Calculated properties

bixbyite In2O3, substitutional cadmium on the indium site, charge +1, spin 1, on the In site with 6 O at a mean 2.19 Å, about C2 symmetry, nucleus: Cd with 6 O at 2.15 to 2.36 Å, part of the defect, 2.34 Å from the atom with the most spin / HSE06 (remark: a lower, rearranged state exists; the isotropic part lacks core polarization) / isotropic hyperfine parameter a(¹¹¹Cd): 394 MHz / axial hyperfine parameter b of ¹¹¹Cd (defined by A∥ = a + 2b): 8.41 MHz